DFT results

* single Ir atom adsorbed on Ag(110): r²SCAN+rVV10 (remark: this method missed its lab check on metal adatoms; functionals disagree on its spin; one such structure, met by chance) E_ads relative to the isolated atom, incorporated or surface-restructured configuration -5.124 eV
* single adatom of Co on Al(111) with one quarter of its top-layer sites taken by Ru: r²SCAN+rVV10 (remark: this method missed its lab check on metal adatoms; a lower site may have been missed; functionals disagree on its spin; the added element's arrangement is assumed; one such structure, met by chance) E_ads relative to the isolated atom, incorporated or surface-restructured configuration -5.327 eV